Calculated properties

Compound; Symmetry; System; Functional; Remark; Maximum zone-center phonon frequency (no LO-TO splitting) [cm-1]
CsH2I; Pmmn; +2.4% biaxial strain in the (001) plane; DFT (PBEsol); without LO-TO splitting; 4066
CaMn2O8; P-3m1; -; LDA+U; without LO-TO splitting; 1019
Heusler VRu2Ga; -; -; DFT (PBEsol); without LO-TO splitting; 250
NbAu4; I4/m; uniaxial strain ε = -2.4% along [001]; HSE06 hybrid DFT; without LO-TO splitting; 164
NbGe2; P6222; -; r2SCAN meta-GGA; without LO-TO splitting; 261
Ga4N2PAs; Pm; -; r2SCAN meta-GGA; without LO-TO splitting; 582
NaY2AgSe4; P2/m; pressurized to 2 GPa; DFT (PBEsol); without LO-TO splitting; 224
WMo3SSe7; P3m1; pressurized to 6 GPa; rVV10; without LO-TO splitting; 425
NiRuAl2; I-4m2; -; HSE06 hybrid DFT; without LO-TO splitting; 381
InGaPAs; R3m; -; PET-MAD-S 1.6 (machine-learned potential); without LO-TO splitting; 360
InHfSb; P4/nmm; -; r2SCAN meta-GGA; without LO-TO splitting; 173
SrYAl4; F-43m; (110) plane strained biaxially by +1%, remaining dimensions unchanged; r2SCAN meta-GGA; without LO-TO splitting; 333
Cd2Hg2SSe2Te; Amm2; -; DFT (PBEsol); without LO-TO splitting; 252
TaPd; P4/nmm; +1.6% uniaxial strain along [100], other dimensions held; EAM (force field); without LO-TO splitting; 156
In4BPSb4; R3m; -; DFT (PBEsol); without LO-TO splitting; 530
GdScO2; R-3m; at 4 GPa; r2SCAN meta-GGA; without LO-TO splitting; 654